When a surface Rh atom (bonded to H and 9 Rh; level with the adsorbate-free surface's top heavy atom; one of 2 alike) beside reacted SiHCl3 (split into Cl2Si (on Rh), H (on Rh) and Cl (on Rh)) on bare Rh(111) surface (surface concentration Γ = 1.01 nm⁻²) is calculated with RPBE ΔSCF on r²SCAN+rVV10 geometries (remark: its lab check passed, but had no case like this; other products may be lower), the core-level Rh 3d5/2 binding energy (from the Fermi level, calibrated to one measured line) is 306.73 eV and the core-level Rh 3d5/2 binding-energy shift (relative to the substrate's own line) is -0.49 eV.